Simulation summary

When a w-Al₀.₆₇Sc₀.₃₃N(0001) capacitor (Mo(110) electrodes, shorted, V = 0) (8 cation planes thick, ordered alloy with zigzag chains of the rarer cation, bcc Mo strained to fit the film, abrupt single-domain model, with Sc in place of all the outermost cations at its top interface, polarized toward the top interface) is calculated with TASK on r2SCAN+rVV10 geometries (remark: the same calculation in HSE06 missed its lab check), the electron SBH at the interface on the tail side of the polarization vector is 1.34 eV, the electron barrier Φe at the interface with positive bound polarization charge is 2.69 eV, the Schottky barrier for holes ΦBp (P away from the contact) is 2.69 eV and the hole Schottky barrier height with polarization pointing toward the interface is 1.34 eV.
We ran r²SCAN on Al on Hf's site next to N on O's site in HfO2 (Pca21) (charge +1, at a 3-fold site of O, C1 symmetry, atom: the defect's Al, with 4 O and 1 N as neighbours) and found that its largest principal self-force constant with all other atoms frozen is 28.2 eV/Å², its middle eigenvalue of the on-site force-constant matrix with all other atoms held fixed is 17.4 eV/Å² and its smallest eigenvalue of the on-site force-constant matrix with all other atoms held fixed is 9.10 eV/Å².
When the aqueous cleavage of the Zn-O bond of Zn(OH)(H2O)2-OIn(OH)2(H2O) (a cluster model of an oxide of In, Ga, Zn or Sn, such as IGZO or ITO) by acid hydrolysis with H3O⁺ (with 3 extra water molecules treated explicitly, 1 mol L⁻¹ etchant, via hydrolysis) is calculated with r2SCAN-D4/SMD//B3LYP-D4 (remark: this method missed its lab check; includes the metal's uptake of water; the metal may hold too few waters; forms with a further bridge, which can be much lower, were left out), the ΔGTS relative to the free reactants for Zn–O bond scission at 25 °C is -35.5 kJ mol⁻¹.
We ran G0W0@ωB97X-D3(BJ)//ωB97X-D3(BJ) on gaseous BiOF (name: fluorooxobismuth) and found that its binding energy of occupied level 1, counted from the highest, with levels of like energy grouped is 10.5 eV.